Computed values

Crystal, Symmetry, Case, Functional, Remark, Result
Ge2Si9C, "Cm, #8", "neutral Si-on-Ge antisite defect (SiGe) (site 1 of 2), 48-atom supercell", DD-PBE0, -, theoretical largest energy gap near the Fermi level 0.777 eV; theoretical HOMO-LUMO energy gap ΔEHL 0.777 eV
Co3Ca2O8, "C2/m, #12", "N incorporated on the O sublattice (NO) (site 1 of 3), substitution level 1/16", HSE, doubtful: the cell isn't fully relaxed, ΔE_sub 4.1 eV
Zr5P2Se4, "C2/m, #12", "neutral P-on-Se antisite defect (PSe) (6-fold site), 33-atom supercell", r²SCAN, -, density of states N(E) averaged over approximately EF ± 0.4 eV 0.358 states/eV per atom
wurtzite-stannite CZGeS, -, "vanadium incorporated on the Zn sublattice, substitution level 1/4", PET-OMat-S (machine-learned potential), -, ΔE_sub 0.7 eV
Ir3Sc5, "P63/mcm, #193", "neutral Ir vacancy defect (VIr), scandium-rich, 32 atoms/cell", GGA-PBEsol, -, formation enthalpy 0.1 eV
GaTaSc, "P4/nmm, #129", "Sn incorporated on the Ga sublattice (SnGa), substitution level 1/8", r²SCAN, -, a 3.952 Å; c-axis lattice parameter 7.543 Å; avg. dopant–NN distance (9 neighbors) 2.924 Å; relative change in volume per atom 1.552 %
(11-20)-oriented AlGaBa surface, "P-6m2, #187", 4.4 Å thick layer, HSE, doubtful, density of states N(E) averaged over approximately EF ± 0.2 eV 0.388 states/eV per atom
(11-20)-oriented PtNiO3 surface, "R-3, #148", 7.7 Å thick layer, HSE, not the ground state, maximum spin magnetic moment on a single atom 1.719 μB
Ti3Co2Al3, P-62m, "neutral Ti vacancy, 24-atom cell, from the pure elements", r²SCAN, -, formation enthalpy 3.6 eV
Al3Ti2, "P4/m, #83", -, GGA-PBEsol, without LO-TO splitting, highest-frequency Γ mode without LO–TO splitting 345 1/cm
Pt2Pd3Cu, P4/mmm, "(110) surface, 7.8 Å film", r²SCAN, -, density of states N(E) averaged over approximately EF ± 0.2 eV 1.353 states/eV per atom
Zn4Mn3Sc2, "Fmmm, #69", -, HSE, -, density of states N(E) averaged over approximately EF ± 0.4 eV 0.417 states/eV per atom
GaZn2Ir2, "P4/mbm, #127", "neutral Ir-on-Ga antisite defect (IrGa), vs. pure elements, 30 atoms/cell", r²SCAN, -, formation enthalpy 2.2 eV
H6NC2OCl, "P21/m, #11", "Si incorporated on the N sublattice (SiN), substitution level 1/4", HSE06+D3(BJ), -, ΔE_sub 3.6 eV
Ir12Ti12Zr11Y, "Cm, #8", -, GGA-PBEsol, -, density of states N(E) averaged over approximately EF ± 0.4 eV 0.805 states/eV per atom
(0001)-oriented hexagonal YH3O3 surface, -, 8.7 Å thick layer, GGA-PBEsol, -, surface energy per unit area 0.7 J m⁻²